Calculated properties

[HSE06 on r²SCAN+rVV10 geometries] monoclinic (P21/c) HfO2 with Mg on 3.12% of the cation sites and compensating vacancies on 1.56% of the O sites, clamped to the polar phase's (001) plane at -2% biaxial strain, in its own lowest orientation, one quasi-random Hf31MgO63 cell (remark: not checked against measurements): highest filled level relative to the polar Pca21 film's (aligned at the anions) = -0.07 eV, lowest empty level relative to the polar Pca21 film's (aligned at the anions) = 0.16 eV
[HSE06 on r²SCAN+rVV10 geometries] charge-compensated Ba-doped tetragonal ZrO2 (P42/nmc) with Ba on 3.12% of cation sites and vacancies on 1.56% of O sites, epitaxially strained to the (111) plane of the polar phase at 0% biaxial strain, in its own lowest-energy orientation, single Zr31BaO63 SQS (remark: not checked against measurements): highest filled level relative to the polar Pca21 film's (aligned at the anions) = -0.03 eV, lowest empty level relative to the polar Pca21 film's (aligned at the anions) = 0.20 eV
[HSE06 on r²SCAN+rVV10 geometries] tetragonal (P42/nmc) ZrO2 doped with 6.25 at.% Ti (cation basis), epitaxially strained to the (001) plane of the polar phase at -2% biaxial strain, in its own lowest-energy orientation, single Zr30Ti2O64 SQS (remark: not checked against measurements): highest filled level relative to the polar Pca21 film's (aligned at the anions) = -0.15 eV, lowest empty level relative to the polar Pca21 film's (aligned at the anions) = 0.30 eV
[HSE06 on r²SCAN+rVV10 geometries] antipolar orthorhombic (Pbca) Hf0.5Zr0.5O2 with Mg on 3.12% of the cation sites and compensating vacancies on 1.56% of the O sites, clamped to the polar phase's (111) plane at -1% biaxial strain, in its own lowest orientation, one quasi-random Zr16Hf15MgO63 cell (remark: not checked against measurements): highest filled level relative to the polar Pca21 film's (aligned at the anions) = -0.12 eV, lowest empty level relative to the polar Pca21 film's (aligned at the anions) = 0.08 eV
[HSE06 on r²SCAN+rVV10 geometries] polar orthorhombic HfO2 (space group 29) with cation-site Ba at 3.12% and compensating O vacancies on 1.56% of the O sublattice, epitaxially strained to the (111) plane of the polar phase at -1% biaxial strain, in its own lowest-energy orientation, single Hf31BaO63 SQS (remark: not checked against measurements): highest filled level relative to the polar Pca21 film's (aligned at the anions) = 0.00 eV, lowest empty level relative to the polar Pca21 film's (aligned at the anions) = 0.00 eV
[HSE06 on r²SCAN+rVV10 geometries] antipolar Pbca phase of ZrO2 with Sc substituted on 6.25% of the cation sites and 1.56% of the O sites vacant for charge compensation, epitaxially strained to the (111) plane of the polar phase at +1% biaxial strain, in its own lowest-energy orientation, single Zr30Sc2O63 SQS (remark: not checked against measurements): highest filled level relative to the polar Pca21 film's (aligned at the anions) = -0.10 eV, lowest empty level relative to the polar Pca21 film's (aligned at the anions) = -0.01 eV
[HSE06 on r²SCAN+rVV10 geometries] Ge:Hf0.5Zr0.5O2 in the antipolar Pbca phase, 6.25 cation% Ge, epitaxially strained to the (001) plane of the polar phase at +2% biaxial strain, in its own lowest-energy orientation, single Hf15Zr15Ge2O64 SQS (remark: not checked against measurements): highest filled level relative to the polar Pca21 film's (aligned at the anions) = 0.19 eV, lowest empty level relative to the polar Pca21 film's (aligned at the anions) = -0.55 eV
[HSE06 on r²SCAN+rVV10 geometries] tetragonal (P42/nmc) ZrO2 with Ge on 6.25% of the cation sites, clamped to the polar phase's (111) plane at 0% biaxial strain, in its own lowest orientation, one quasi-random Zr30Ge2O64 cell (remark: not checked against measurements): highest filled level relative to the polar Pca21 film's (aligned at the anions) = -0.10 eV, lowest empty level relative to the polar Pca21 film's (aligned at the anions) = 0.25 eV
[HSE06 on r²SCAN+rVV10 geometries] polar orthorhombic (Pca21) ZrO2 with Ca on 3.12% of the cation sites and compensating vacancies on 1.56% of the O sites, clamped to the polar phase's (001) plane at 0% biaxial strain, in its own lowest orientation, one quasi-random Zr31CaO63 cell (remark: not checked against measurements): highest filled level relative to the polar Pca21 film's (aligned at the anions) = 0.00 eV, lowest empty level relative to the polar Pca21 film's (aligned at the anions) = 0.00 eV
[HSE06 on r²SCAN+rVV10 geometries] polar orthorhombic ZrO2 (space group 29) with cation-site Sr at 3.12% and compensating O vacancies on 1.56% of the O sublattice, epitaxially strained to the (001) plane of the polar phase at 0% biaxial strain, in its own lowest-energy orientation, single Zr31SrO63 SQS (remark: not checked against measurements): highest filled level relative to the polar Pca21 film's (aligned at the anions) = 0.00 eV, lowest empty level relative to the polar Pca21 film's (aligned at the anions) = 0.00 eV
[HSE06 on r²SCAN+rVV10 geometries] P21/c HfO2 with 3.12% of the cations replaced by Ca, charge-balanced by O vacancies at 1.56% site concentration, epitaxially strained to the (001) plane of the polar phase at +2% biaxial strain, in its own lowest-energy orientation, single Hf31CaO63 SQS (remark: not checked against measurements): highest filled level relative to the polar Pca21 film's (aligned at the anions) = 0.07 eV, lowest empty level relative to the polar Pca21 film's (aligned at the anions) = 0.32 eV
[HSE06 on r²SCAN+rVV10 geometries] P21/c HfO2 with 3.12% of the cations replaced by Sr, charge-balanced by O vacancies at 1.56% site concentration, epitaxially strained to the (001) plane of the polar phase at +1% biaxial strain, in its own lowest-energy orientation, single Hf31SrO63 SQS (remark: not checked against measurements): highest filled level relative to the polar Pca21 film's (aligned at the anions) = -0.03 eV, lowest empty level relative to the polar Pca21 film's (aligned at the anions) = 0.20 eV